First-principles data

When the (110) surface of WP (space group I4₁md) is calculated with r²SCAN, the surface energy is 1.83 J/m2.
We ran r2SCAN+rVV10 on the (100) surface of Mg₃CdTe₄ (space group P4̄3m) and found that its surface energy is 0.60 J/m2.
When the (101̄1) surface of Li₃In₃Bi₂ (space group R3̄m) is calculated with r²SCAN, the surface energy is 0.47 J/m2.
When the (001) surface of NaInGe (space group P4/nmm) is calculated with r²SCAN, the surface energy is 0.25 J/m2.
We ran r2SCAN+rVV10 on the (103̄) surface of HgZn₄Se₅ (space group C2) and found that its surface energy is 0.50 J/m2.
We ran r2SCAN+rVV10 on the (110) surface of AlAsO₄ (space group I4̄) (remark: may be polar) and found that its surface energy is 1.45 J/m2.
When the (201) surface of Na₇NbO₆ (space group P2₁3) is calculated with r²SCAN (remark: perhaps lowered by a distortion), the surface energy is 0.63 J/m2.
We ran r²SCAN on the (213) surface of Ag₂BeSiO₄ (space group I4̄) (remark: may be polar) and found that its surface energy is 0.91 J/m2.